compound; case; functional; electron affinity (EA) [eV]
B1 lithium hydride(110) slab; thickness t = 7.0 Å; rSCAN; 1.02